{"formula": "La/Al co-doped SrTiO3 perovskite (1 La replacing Sr and 1 Al replacing Ti per 4 f.u.)", "case": "lowest-energy configuration sampled, (110) thin film at 0% biaxial epitaxial strain, space group P1, a ≤ b in pseudocubic notation, monodomain at 0 K and constant strain", "xc": "PBEsol", "remark": "the same calculation in r2SCAN+rVV10 missed its lab check; for one orientation of the dopants; seems to include a switch that may be irreversible; the cell is polar, so this may be a frozen ferroelectric's response; omits the quantum motion that keeps real SrTiO3 non-polar", "large-signal εr (E ⊥ film plane, ±1 MV/cm)": 144, "induced polarization along the film normal at E = 1 MV/cm (stiffer bias polarity) [μC/cm2]": 7.45, "capacitive energy density at 1 MV/cm (E ⊥ film plane, stiffer bias direction) [J/cm³]": 3.37}
{"formula": "rutile TiO2 supercell (8 formula units) with 1 Al and 1 Ta substituting for Ti atoms", "case": "lowest-energy configuration found, relaxed at zero stress, space group Cm, ideal rutile axes a ≤ b, single domain, clamped, 0 K", "xc": "r2SCAN+rVV10 with PBEsol's Born charges and ε∞", "remark": "this method missed its lab check; the cell is polar, so this may be a frozen ferroelectric's response; undoped rutile TiO2 comes out much too soft", "differential permittivity along b averaged over fields from −1 to +1 MV/cm": 115, "induced polarization along b at 1 MV/cm (stiffer sense) [μC/cm2]": 10.12, "stored energy density U under an electric field of 1 MV/cm in the less polarizable sense along b [J/cm³]": 5.05, "b-axis polarization induced by a 1 MV/cm field of the softer polarity [μC/cm2]": 10.15, "charged energy density for a b-axis field of 1 MV/cm with the dielectrically softer polarity [J/cm³]": 5.09}
{"formula": "perovskite SmAlO3", "case": "stress-free, space group Pnma, pseudocubic axes a ≤ b ≤ c, single domain at 0 K and fixed strain", "xc": "LDA", "remark": "not checked against measurements", "relative permittivity εr in the c direction from the D–E chord between ±1 MV/cm": 18.9, "change in c-axis polarization from 0 to 1 MV/cm [μC/cm2]": 1.59, "energy-storage density W at E = 1 MV/cm (E ∥ c) [J/cm³]": 0.79}
{"formula": "anatase (TiO2)_16 containing 1 substitutional Ce at Ti positions", "case": "stress-free, space group C2, the ideal anatase cell's axes a ≤ b, single domain at 0 K and fixed strain", "xc": "r2SCAN+rVV10 with PBEsol's Born charges and ε∞", "remark": "this method missed its lab check; seems to include a switch that may be irreversible; the cell is polar, so this may be a frozen ferroelectric's response", "differential permittivity along b averaged over fields from −1 to +1 MV/cm": 80.0, "induced polarization along b at 1 MV/cm (stiffer sense) [μC/cm2]": 5.62, "stored energy density U under an electric field of 1 MV/cm in the less polarizable sense along b [J/cm³]": 2.71, "b-axis polarization induced by a 1 MV/cm field of the softer polarity [μC/cm2]": 8.36, "charged energy density for a b-axis field of 1 MV/cm with the dielectrically softer polarity [J/cm³]": 2.96}
{"formula": "perovskite SrZrO3 with 4 Ca for Sr in 8 formula units", "case": "one quasi-random cell, stress-free, space group Pm, pseudocubic axes a ≤ b ≤ c, single domain at 0 K and fixed strain", "xc": "LDA", "remark": "not checked against measurements; the perovskite cell's tilts and polarity may come from its cation order; the cell is polar, so this may be a frozen ferroelectric's response", "large-signal εr (E ∥ a, ±1 MV/cm)": 45.3, "field-induced polarization along a at 1 MV/cm [μC/cm2]": 3.93, "energy storage density (ESD) for a field of 1 MV/cm parallel to a [J/cm³]": 1.96}
{"formula": "perovskite SrTiO3:Ba (1 Ba_Sr per 4 f.u.)", "case": "(110) film clamped to the lattice of SrRuO3, space group Pmm2, pseudocubic axes a ≤ b, single domain at 0 K and fixed strain", "xc": "LDA", "remark": "the same calculation in r2SCAN+rVV10 missed its lab check; functionals give different space groups; for one orientation of the dopants; seems to include a switch that may be irreversible; the cell is polar, so this may be a frozen ferroelectric's response; omits the quantum motion that keeps real SrTiO3 non-polar", "large-signal εr (E ⊥ film plane, ±1 MV/cm)": 286, "induced polarization along the film normal at E = 1 MV/cm (stiffer bias polarity) [μC/cm2]": 11.74, "capacitive energy density at 1 MV/cm (E ⊥ film plane, stiffer bias direction) [J/cm³]": 4.80}
{"formula": "perovskite BaTiO3:Zr (5 Zr_Ti per 8 f.u.)", "case": "one quasi-random cell, stress-free, space group Pm, pseudocubic axes a ≤ b ≤ c, single domain at 0 K and fixed strain", "xc": "LDA", "remark": "not checked against measurements; functionals give different space groups; the cell is polar, so this may be a frozen ferroelectric's response", "large-signal εr (E ∥ a, ±1 MV/cm)": 77.9, "field-induced polarization along a at 1 MV/cm [μC/cm2]": 6.81, "energy storage density (ESD) for a field of 1 MV/cm parallel to a [J/cm³]": 3.34}
{"formula": "anatase polymorph of TiO2 doped substitutionally with 1 In (for Ti) and interstitially with 1 H per 8 formula units", "case": "stress-free monoclinic cell (Cm), most stable ordering examined, axes of the anatase prototype with a ≤ b, constant-strain values for one domain at 0 K", "xc": "PBEsol", "remark": "the same calculation in r2SCAN+rVV10 missed its lab check", "large-signal εr (E ∥ a, ±1 MV/cm)": 74.9, "polarization change ΔP along a under 1 MV/cm applied in the dielectrically stiffer sense [μC/cm2]": 6.53, "energy storage density at 1 MV/cm along the a axis, in the stiffer sense [J/cm³]": 3.15, "induced polarization along the a axis at 1 MV/cm for the softer field polarity [μC/cm2]": 6.56, "energy storage density at 1 MV/cm along the a axis, in the softer sense [J/cm³]": 3.13}
{"formula": "TiO2 in the rutile structure", "case": "monodomain P42/mnm phase in a (001) film, in-plane lattice taken 25% of the way from unstrained to that of RhO2, ideal rutile axes a ≤ b, fixed cell at 0 K", "xc": "PBEsol", "remark": "the same calculation in r2SCAN+rVV10 missed its lab check; undoped rutile TiO2 comes out much too soft", "large-signal εr (E ⊥ film plane, ±1 MV/cm)": 370, "through-thickness polarization induced by a 1 MV/cm field [μC/cm2]": 32.65, "volumetric energy storage density (ESD) at 1 MV/cm applied across the film thickness [J/cm³]": 11.58}
{"formula": "rutile TiO2 supercell (8 formula units) containing 2 oxygen vacancies and 4 In substituting for Ti", "case": "lowest arrangement found, stress-free, space group Imma, the ideal rutile cell's axes a ≤ b, single domain at 0 K and fixed strain", "xc": "r2SCAN+rVV10 with PBEsol's Born charges and ε∞", "remark": "this method missed its lab check; the rutile cell is probably only metastable; undoped rutile TiO2 comes out much too soft", "relative permittivity εr in the c direction from the D–E chord between ±1 MV/cm": 25.6, "change in c-axis polarization from 0 to 1 MV/cm [μC/cm2]": 2.18, "energy-storage density W at E = 1 MV/cm (E ∥ c) [J/cm³]": 1.08}
{"formula": "TiO2 in the rutile structure", "case": "(101) film strained 25% of the way to the lattice of RuO2, space group P21/c, the ideal rutile cell's axes, single domain at 0 K and fixed strain", "xc": "PBEsol", "remark": "the same calculation in r2SCAN+rVV10 missed its lab check; its symmetry isn't settled; undoped rutile TiO2 comes out much too soft", "large-signal εr (E ⊥ film plane, ±1 MV/cm)": 352, "through-thickness polarization induced by a 1 MV/cm field [μC/cm2]": 31.08, "volumetric energy storage density (ESD) at 1 MV/cm applied across the film thickness [J/cm³]": 10.80}
{"formula": "rutile TiO2 supercell (16 formula units) with 1 Al and 1 P substituting for Ti atoms", "case": "minimum-energy configuration among those tried, relaxed to σ = 0, SG P1, ideal rutile axes a ≤ b, one domain, 0 K, constant strain", "xc": "r2SCAN+rVV10 with PBEsol's Born charges and ε∞", "remark": "this method missed its lab check; the rutile cell can't hold a distortion that may lower it; the cell is polar, so this may be a frozen ferroelectric's response; undoped rutile TiO2 comes out much too soft", "relative permittivity εr in the c direction from the D–E chord between ±1 MV/cm": 127, "field-induced polarisation along c at 1 MV/cm, stiffer sense [μC/cm2]": 10.38, "U_stored (1 MV/cm, E ∥ c, stiffer polarity) [J/cm³]": 4.68, "field-induced polarization at 1 MV/cm along c (softer field polarity) [μC/cm2]": 11.99, "U_stored (E = 1 MV/cm, E ∥ c, softer polarity) [J/cm³]": 5.34}
{"formula": "(111)-oriented SrTiO3/SrZrO3 perovskite superlattice", "case": "period of 1 + 1 cation planes, relaxed to zero stress, P21/c, pseudocubic frame with a ≤ b ≤ c, mechanically clamped single-domain response at 0 K", "xc": "r2SCAN+rVV10 with PBEsol's Born charges and ε∞", "remark": "this method missed its lab check; omits the quantum motion that keeps real SrTiO3 non-polar", "k value normal to the layers between fields of ±1 MV/cm": 62.0, "out-of-plane polarisation induced by a field of 1 MV/cm [μC/cm2]": 5.40, "Wst (1 MV/cm, E ⊥ layers) [J/cm³]": 2.68}
{"formula": "TiO2 in the rutile structure", "case": "(100) film at +1% biaxial strain, space group C2/m, the ideal rutile cell's axes, single domain at 0 K and fixed strain", "xc": "r2SCAN+rVV10 with PBEsol's Born charges and ε∞", "remark": "this method missed its lab check; functionals disagree on whether it's polar; its symmetry isn't settled; undoped rutile TiO2 comes out much too soft", "large-signal εr (E ⊥ film plane, ±1 MV/cm)": 241, "through-thickness polarization induced by a 1 MV/cm field [μC/cm2]": 21.26, "volumetric energy storage density (ESD) at 1 MV/cm applied across the film thickness [J/cm³]": 8.95}
{"formula": "Sr3Ti2O7 in the Ruddlesden-Popper structure with 1 substitutional Hf on the Ti sublattice per 2-formula-unit cell", "case": "stress-free, space group C2, the ideal Ruddlesden-Popper cell's axes a ≤ b, single domain at 0 K and fixed strain", "xc": "LDA", "remark": "the same calculation in r2SCAN+rVV10 missed its lab check; the cell is polar, so this may be a frozen ferroelectric's response; its symmetry isn't settled", "differential permittivity along b averaged over fields from −1 to +1 MV/cm": 94.2, "induced polarisation along the b axis at 1 MV/cm [μC/cm2]": 8.26, "charged energy density for a b-axis field of 1 MV/cm [J/cm³]": 3.69}
{"formula": "rutile TiO2 supercell (8 formula units) with 2 Sc and 2 Sb substituting for Ti atoms", "case": "lowest arrangement found, stress-free, space group C2/m, the ideal rutile cell's axes a ≤ b, single domain at 0 K and fixed strain", "xc": "PBEsol", "remark": "the same calculation in r2SCAN+rVV10 missed its lab check; undoped rutile TiO2 comes out much too soft", "differential permittivity along b averaged over fields from −1 to +1 MV/cm": 47.1, "induced polarisation along the b axis at 1 MV/cm [μC/cm2]": 4.08, "charged energy density for a b-axis field of 1 MV/cm [J/cm³]": 2.01}